First-principles data

Sc2SbTe (space group R-3m, No. 166), (10-17) surface plane | r²SCAN | surface energy: 0.6 J m-2
Mg15WSi16O48 (space group Cm, No. 8), (110) surface plane | r²SCAN (remark: perhaps lowered by a distortion) | surface energy: 1.1 J m-2
La2Pd4Ga3 (space group Cmce, No. 64), (130) surface plane | r²SCAN | surface energy: 1.1 J m-2
NdRh3Sb2 (space group C2/m, No. 12), (100) surface plane | r²SCAN | surface energy: 1.1 J m-2
CaLa4N4 (space group I4/m), (101) surface | GGA-PBEsol | surface energy: 0.7 J m-2
Ba3Ag4Cd4 (space group Immm), (100) surface | r²SCAN | surface energy: 0.6 J m-2
NiIn2O4 (space group Imma), (110) surface | r²SCAN (remark: may be polar) | surface energy: 1.3 J m-2
Zn4SeS3 (space group I-42m, No. 121), (102) surface plane | r²SCAN | surface energy: 0.5 J m-2
I3Br (space group P-1, No. 2), (100) surface plane | r²SCAN+rVV10 | surface energy: 0.1 J m-2
Ho2Rh3Si5 (space group Ibam), (101) surface | r²SCAN | surface energy: 1.4 J m-2
HfZr15O32 (space group I-42m, No. 121), (112) surface plane | r²SCAN | surface energy: 1.3 J m-2
Sr3Ag2Sn3 (space group Cmcm), (010) surface | r²SCAN+rVV10 | surface energy: 0.7 J m-2